Computed values

Formula  Symmetry  System  Method  Result  experiment
indium selenide chloride  Pmmn  -  r2SCAN50  onset of the high-absorption region (α ≥ 10/μm) 5.469 eV; reflectance at 589 nm 13.49 %; refractive index at a wavelength of 589 nm 2.161; optical extinction coefficient at a wavelength of 589 nm 0.000; refractive index at a wavelength of 193 nm 3.208; optical extinction coefficient at a wavelength of 193 nm 0.978  -
MgZn3S4  Cmmm  -  hybrid DFT (HSE06)  onset of the high-absorption region (α ≥ 10/μm) 3.773 eV; reflectance at 589 nm 21.80 %; refractive index at a wavelength of 589 nm 2.752; optical extinction coefficient at a wavelength of 589 nm 0.020; refractive index at a wavelength of 193 nm 2.720; optical extinction coefficient at a wavelength of 193 nm 2.436  -
Al2In4Sb3As3  P-4m2  ε_biax = +1.2% in the (001) plane  hybrid DFT (HSE06)  onset of the high-absorption region (α ≥ 10/μm) 1.891 eV; reflectance at 589 nm 36.81 %; refractive index at a wavelength of 589 nm 3.927; refractive index at a wavelength of 193 nm 1.013; optical extinction coefficient at a wavelength of 193 nm 2.433  -
BiGaAg2GeO6  C2  -  LAK  onset of the high-absorption region (α ≥ 10/μm) 3.227 eV; reflectance at 589 nm 15.14 %; refractive index at a wavelength of 589 nm 2.274; optical extinction coefficient at a wavelength of 589 nm 0.000; refractive index at a wavelength of 193 nm 1.847; optical extinction coefficient at a wavelength of 193 nm 1.269  -
HfCdSi2O7  C2  -  DFT (r2SCAN)  onset of the high-absorption region (α ≥ 10/μm) 5.720 eV; reflectance at 589 nm 8.354 %; refractive index at a wavelength of 589 nm 1.813; optical extinction coefficient at a wavelength of 589 nm 0.000; optical extinction coefficient at a wavelength of 193 nm 0.406  -
MoCu2Se4  I-42m  under +2.4% shear between [100] and [001]  r2SCAN+rVV10  onset of the high-absorption region (α ≥ 10/μm) 1.628 eV; reflectance at 589 nm 34.45 %; refractive index at a wavelength of 589 nm 3.331; optical extinction coefficient at a wavelength of 589 nm 1.252; refractive index at a wavelength of 193 nm 1.614; optical extinction coefficient at a wavelength of 193 nm 0.994  -
YNaSSe  R3m  under +4.5% shear between [0001] and [1-100]  hybrid DFT (HSE06)  onset of the high-absorption region (α ≥ 10/μm) 3.943 eV; reflectance at 589 nm 16.36 %; refractive index at a wavelength of 589 nm 2.358; optical extinction coefficient at a wavelength of 589 nm 0.000; refractive index at a wavelength of 193 nm 2.589; optical extinction coefficient at a wavelength of 193 nm 1.140  -
RbNaPo  P4/nmm  -  mBEEF  onset of the high-absorption region (α ≥ 10/μm) 3.088 eV; reflectance at 589 nm 18.02 %; refractive index at a wavelength of 589 nm 2.466; optical extinction coefficient at a wavelength of 589 nm 0.140; refractive index at a wavelength of 193 nm 1.106; optical extinction coefficient at a wavelength of 193 nm 1.565  -
chalcopyrite magnesium germanium phosphide  -  ε_biax = +1% in the (001) plane  HSE12  onset of the high-absorption region (α ≥ 10/μm) 3.091 eV; reflectance at 589 nm 26.31 %; refractive index at a wavelength of 589 nm 3.106; optical extinction coefficient at a wavelength of 589 nm 0.000; refractive index at a wavelength of 193 nm 2.118; optical extinction coefficient at a wavelength of 193 nm 2.528  -
Lu4AgLi3S8  P-3m1  -  hybrid DFT (HSE06)  onset of the high-absorption region (α ≥ 10/μm) 3.511 eV; reflectance at 589 nm 19.40 %; refractive index at a wavelength of 589 nm 2.574; optical extinction coefficient at a wavelength of 589 nm 0.000; refractive index at a wavelength of 193 nm 2.639; optical extinction coefficient at a wavelength of 193 nm 0.973  -
GaGeP  P3m1  -  DFT-PBEsol  onset of the high-absorption region (α ≥ 10/μm) 1.971 eV; reflectance at 589 nm 44.88 %; refractive index at a wavelength of 589 nm 4.907; optical extinction coefficient at a wavelength of 589 nm 0.845; refractive index at a wavelength of 193 nm 1.035; optical extinction coefficient at a wavelength of 193 nm 2.683  -
BNH5Br  Cmc21  -  HSE06+D3  onset of the high-absorption region (α ≥ 10/μm) 7.159 eV; reflectance at 589 nm 5.919 %; refractive index at a wavelength of 589 nm 1.643; optical extinction coefficient at a wavelength of 589 nm 0.000; refractive index at a wavelength of 193 nm 1.940; optical extinction coefficient at a wavelength of 193 nm 0.000  -
TiMgCl6  R-3  -  DFT (r2SCAN)  onset of the high-absorption region (α ≥ 10/μm) 2.412 eV; reflectance at 589 nm 20.95 %; refractive index at a wavelength of 589 nm 2.688; optical extinction coefficient at a wavelength of 589 nm 0.003; refractive index at a wavelength of 193 nm 1.730; optical extinction coefficient at a wavelength of 193 nm 0.940  -
SrPbGeSe4  Ama2  +3.6% shear strain between [100] and [010]  rMGGAC  onset of the high-absorption region (α ≥ 10/μm) 2.786 eV; reflectance at 589 nm 24.00 %; refractive index at a wavelength of 589 nm 2.921; optical extinction coefficient at a wavelength of 589 nm 0.000; refractive index at a wavelength of 193 nm 2.050; optical extinction coefficient at a wavelength of 193 nm 1.828  -
AgAlS2  R3m  -  LAK  onset of the high-absorption region (α ≥ 10/μm) 3.300 eV; reflectance at 589 nm 20.99 %; refractive index at a wavelength of 589 nm 2.691; optical extinction coefficient at a wavelength of 589 nm 0.000; refractive index at a wavelength of 193 nm 2.938; optical extinction coefficient at a wavelength of 193 nm 1.455  AgAlS2 (chalcopyrite, I-42d): refractive index 2.3
AlVO4  I41/amd  on the lattice of ScVO4  N12-SX  onset of the high-absorption region (α ≥ 10/μm) 4.514 eV; reflectance at 589 nm 14.09 %; refractive index at a wavelength of 589 nm 2.202; optical extinction coefficient at a wavelength of 589 nm 0.000; refractive index at a wavelength of 193 nm 2.429; optical extinction coefficient at a wavelength of 193 nm 1.147  -
Pb5Mg2S5Se2  Cm  at the lattice parameters of Mg2Cd5S5Se2  hybrid DFT (HSE06)  onset of the high-absorption region (α ≥ 10/μm) 2.452 eV; reflectance at 589 nm 33.39 %; refractive index at a wavelength of 589 nm 3.725; optical extinction coefficient at a wavelength of 589 nm 0.215; refractive index at a wavelength of 193 nm 1.405; optical extinction coefficient at a wavelength of 193 nm 1.808  -
Ba3As2S8  P-3m1  -0.75% biaxial strain in the (0001) plane  DD-r2SCANH  onset of the high-absorption region (α ≥ 10/μm) 4.311 eV; reflectance at 589 nm 15.53 %; refractive index at a wavelength of 589 nm 2.301; optical extinction coefficient at a wavelength of 589 nm 0.000; refractive index at a wavelength of 193 nm 2.905; optical extinction coefficient at a wavelength of 193 nm 1.013  -
TlLi2AsS4  I-42m  ε_biax = +0.5% in the (100) plane  hybrid DFT (HSE06)  onset of the high-absorption region (α ≥ 10/μm) 3.713 eV; reflectance at 589 nm 17.12 %; refractive index at a wavelength of 589 nm 2.411; optical extinction coefficient at a wavelength of 589 nm 0.000; refractive index at a wavelength of 193 nm 2.287; optical extinction coefficient at a wavelength of 193 nm 1.268  -
zinc oxide  P3m1  +3.6% equibiaxial strain in (0001), other strain components zero  M08-HX  onset of the high-absorption region (α ≥ 10/μm) 5.734 eV; reflectance at 589 nm 7.128 %; refractive index at a wavelength of 589 nm 1.728; optical extinction coefficient at a wavelength of 589 nm 0.000; refractive index at a wavelength of 193 nm 1.914; optical extinction coefficient at a wavelength of 193 nm 0.336  unstrained ZnO (P63mc): refractive index 1.99 (powder, at 589 nm, average index)
Cd2Hg2S3Se  Pmm2  -  CAM-B3LYP  onset of the high-absorption region (α ≥ 10/μm) 3.925 eV; reflectance at 589 nm 14.98 %; refractive index at a wavelength of 589 nm 2.263; optical extinction coefficient at a wavelength of 589 nm 0.000; refractive index at a wavelength of 193 nm 2.267; optical extinction coefficient at a wavelength of 193 nm 1.188  -
CuNbO3  R-3  -  r2SCAN0  onset of the high-absorption region (α ≥ 10/μm) 3.290 eV; reflectance at 589 nm 21.97 %; refractive index at a wavelength of 589 nm 2.764; optical extinction coefficient at a wavelength of 589 nm 0.000; refractive index at a wavelength of 193 nm 2.169; optical extinction coefficient at a wavelength of 193 nm 0.072  -
GaCsSe2  Immm  under 8 GPa  TPSSh  onset of the high-absorption region (α ≥ 10/μm) 3.801 eV; reflectance at 589 nm 17.95 %; refractive index at a wavelength of 589 nm 2.470; optical extinction coefficient at a wavelength of 589 nm 0.000; refractive index at a wavelength of 193 nm 2.633; optical extinction coefficient at a wavelength of 193 nm 1.828  -
CuAu-ordered copper indium sulfide  -  ε_biax = -0.8% in the (001) plane  DFT (r2SCAN)  onset of the high-absorption region (α ≥ 10/μm) 1.964 eV; reflectance at 589 nm 26.29 %; refractive index at a wavelength of 589 nm 2.960; optical extinction coefficient at a wavelength of 589 nm 0.617; refractive index at a wavelength of 193 nm 2.197; optical extinction coefficient at a wavelength of 193 nm 2.058  unstrained CuInS2 (chalcopyrite, I-42d): refractive index 2.6